DFT results

formula & case & theory & remark & ¹⁷O quadrupole coupling constant (C_Q) [MHz] \\
\hline
amorphous InGaZnO4 & O atom (bonded to 2 In and 2 Zn; 2.72 Å from the defect) at an O vacancy holding one H (charge +1; as H on metal; the missing O was bonded to 3 In and 1 Zn; nearest metals Zn at 1.9 Å, In at 2.0 Å, In at 2.4 Å, In at 2.4 Å and Ga at 3.5 Å) & LAK on r2SCAN geometries & such values missed their lab check; a learned potential made the glass & 1.95 \\